Calculated properties

a single Mg adatom on Cu(110) / r2SCAN+rVV10 (remark: this method missed its lab check on barriers; a lower route may have been missed) / exchange-mechanism migration barrier of the adatom at the surface: 0.326 eV